{"formula": "Cd10AgCu", "sg": "P4/mmm", "case": "(2+2) SL", "xc": "DFT-r2SCAN", "density of states N(E) averaged over approximately EF ± 0.4 eV [states/eV per atom]": 0.340}
{"formula": "ZnNi2Fe2Ta", "sg": "P-4m2", "case": "(2+2) SL", "xc": "DFT-HSE06", "density of states N(E) averaged over approximately EF ± 0.4 eV [states/eV per atom]": 0.384, "near-EF spin polarization [%]": 11.22, "highest spin moment of any atom [μB]": 2.833}